Simulation summary

compound	space group	theory	remark	result
Rb2CaSn2Se4	C2/m	r2SCAN+rVV10	-	calculated direct band gap 1.04 eV; calculated fundamental gap including spin–orbit effects 0.95 eV
tetragonal FeLi6Br6Cl2	I4/mmm, No. 139	r2SCAN+U	-	calculated direct band gap 3.23 eV
Rb4TlBr5	I4/m	hybrid DFT (HSE06)	-	calculated direct band gap 4.65 eV; calculated fundamental gap including spin–orbit effects 4.20 eV; calculated spin-orbit-corrected direct band-gap energy 4.20 eV
Sr6SnO8	Fm-3m	hybrid DFT (HSE06)	-	calculated direct band gap 4.05 eV; calculated fundamental gap including spin–orbit effects 3.96 eV; calculated spin-orbit-corrected direct band-gap energy 4.02 eV
tetragonal ordered K2.5Na0.5S2O6Cl	P4/mnc, No. 128	hybrid DFT (HSE06)	-	calculated direct band gap 7.12 eV; calculated fundamental gap including spin–orbit effects 7.09 eV
tetragonal YFeAs2O8	I-4m2, No. 119	hybrid DFT (HSE06)	-	calculated direct band gap 3.52 eV
cubic OsFr2Br6	Fm-3m, No. 225	r2SCAN+rVV10	-	calculated direct band gap 0.44 eV; calculated fundamental gap including spin–orbit effects 0.26 eV
orthorhombic CuEuPrS3	Pnma, No. 62	hybrid DFT (HSE06)	4f levels left out	calculated direct band gap 1.18 eV